Computed values

Task: estimate the DFT-LDA result for an isolated sheet of Sb₂SnTe₄ (#166) (thickness of 2 layers).
Answer: EA 4.58 eV

Task: estimate the HSE06@PBE result for a sheet of Ge2SSe (P21/m) (3 layers).
Answer: EA 3.35 eV

Q: What does DFT (PBE) give for a (112̄0) slab of Al₄As₂PSb (#160) (8.2 Å slab)?
A: The EA is 4.20 eV.

Task: estimate the HSEsol result for a (112̄0) slab of CdHgSSe (#156) (8.6 Å slab).
Answer: EA 4.44 eV

Q: What does PBEsol+D3 give for a (100) slab of Ag₂AlAs₂GaI₂ (#5) (6.1 Å slab)?
A: The EA is 3.49 eV.

Task: estimate the DFT-LDA result for a (101̄0) slab of wurtzite MgS (#186) (13.9 Å slab).
Answer: EA 3.40 eV

Q: What does HSE06 hybrid DFT give for an isolated sheet of MoSSe (#164) (1-layer) (remark: doubtful)?
A: The EA is 3.43 eV.

Task: estimate the HSE06@PBE result for an isolated sheet of BiSb₃Se₂Te₄ (#6) (1-layer) (remark: doubtful).
Answer: EA 3.89 eV